DFT results

## Cu4TeSeS6 in P1, triclinic
LDA results
electron effective mass: 0.62 m_0

## Yb2CN2Cl2 in C2/m, monoclinic
r2SCAN results
electron effective mass: 1.03 m_0

## AgCa2LiCl6 in R3, rhombohedral, at p = 2 GPa
N12 results
electron effective mass: 0.57 m_0

## AgCsS3 in C2/c, monoclinic, ε_biax = +1% in the (001) plane
r2SCAN results
electron effective mass: 0.54 m_0

## TiHfS4 in I-4, tetragonal
PBEsol results
electron effective mass: 1.23 m_0

## LuInGe2O7 in C2/m, monoclinic
PBEsol results
electron effective mass: 0.33 m_0

## GaAlCu2O4 in R-3m, rhombohedral
r2SCAN results
electron effective mass: 0.57 m_0

## Hf2TiSiO8 in Cmm2, -1% biaxial strain in the (001) plane
LDA results
remark: doubtful
electron effective mass: 1.42 m_0

## K2TlPO4 in Imm2, -1.5% biaxial strain in the (001) plane
PBEsol results
electron effective mass: 1.06 m_0

## Ca2Ta2O7 in Fd-3m, -0.5% uniaxial strain along [110]
PBEsol results
electron effective mass: 0.69 m_0

## Al2SiO5 in Pnnm, orthorhombic
PBEsol results
remark: doubtful: the differences between the cells may be largely numerical noise or rounding
electron effective mass: 0.44 m_0

## C11H12FIN4O3 in P1, at 1 GPa
HSE06+D3(BJ) results
electron effective mass: 1.62 m_0

## Ti3Hf3Y4O18 in Cm, monoclinic
r2SCAN+rVV10 results
remark: doubtful
electron effective mass: 1.25 m_0

## BeO in P42/mnm, tetragonal, under uniaxial strain of -1% in the [100] direction
r2SCAN results
electron effective mass: 0.58 m_0

## HgAu2SiSTe3 in Cm, monoclinic
HSE06 results
electron effective mass: 0.15 m_0

## Nb2Pb3O8 in R-3m, rhombohedral
optB88-vdW results
electron effective mass: 1.81 m_0